DFT results

a-SiO2 with CH3 bonded to surface Si at 4.1 groups/nm², surface O atom (bonded to Si, and to O of the adsorbate; 1.5 Å below the adsorbate-free surface's top heavy atom) beside adsorbed atomic O, coverage 0.69 per nm²; r2SCAN ΔSCF on r2SCAN+rVV10 geometries (remark: its lab check passed, but had no case like this; one small patch, and a learned potential made the glass; at best metastable, as a reacted form is lower; a bond of the surface opens); initial-state part of BE(O 1s) − BE(substrate O 1s): 1.16 eV